Calculated properties

Within PBEsol+D3, a sheet of In2AsBi (P4mm) (3 layers) is found to have a N(E) within ~0.2 eV of EF of 0.298 states/eV per atom.
Within PBE, the (11-20) facet of Bi-I (thickness t = 9.2 Å) (remark: doubtful) is found to have a N(E) within ~0.2 eV of EF of 0.245 states/eV per atom.
A (100) film of NaFeAs (about 14 Å thick (on the ordered crystal's own axes), with Pb for the outermost As) was studied in PBEsol (remark: doubtful: the cells may be in different spin or electronic states, so their differences needn't come from the stated change), where its N(E) within ~0.2 eV of EF equals 0.712 states/eV per atom, its spin polarization near the Fermi level equals -7.85 % and its largest local spin magnetic moment μ_spin equals 2.154 Bohr magnetons.
The (110) surface of δ′-Ti2N (I41/amd) (5.8 Å film) was studied in PBEsol, where its N(E) within ~0.2 eV of EF equals 0.994 states/eV per atom.
The (111) facet of Mo (Im-3m, No. 229) (thickness t = 5.4 Å) was studied in r2SCAN, where its N(E) within ~0.2 eV of EF equals 1.134 states/eV per atom.
A (100) film of VO2 (about 9 Å thick, with Se for the outermost O) was studied in PBE, where its N(E) within ~0.2 eV of EF equals 0.465 states/eV per atom, its spin polarization near the Fermi level equals 72.80 % and its largest local spin magnetic moment μ_spin equals 1.063 Bohr magnetons.
The (010) facet of intermetallic TaW (Cmmm, No. 65) (thickness t = 9.2 Å) was studied in PBE, where its N(E) within ~0.2 eV of EF equals 0.826 states/eV per atom.
NbSeTe (P6₃mc, No. 186) was studied in PBE+rVV10L, where its N(E) within ~0.2 eV of EF equals 1.001 states/eV per atom.
Within PBE, the (0001) facet of α-Ti (thickness t = 6.8 Å) is found to have a N(E) within ~0.2 eV of EF of 1.972 states/eV per atom.
AgF₂ (silver fluoride) (P2₁/c, No. 14) was studied in r²SCAN+D3(BJ), where its N(E) within ~0.2 eV of EF equals 0.492 states/eV per atom.
Within PBEsol, GaAl₃N₃P (P3m1, No. 156) is found to have a N(E) within ~0.2 eV of EF of 0.070 states/eV per atom.
Within WC, the (010) facet of intermetallic PdAuSn₈ (C222, No. 21) (thickness t = 11.7 Å) is found to have a N(E) within ~0.2 eV of EF of 0.456 states/eV per atom.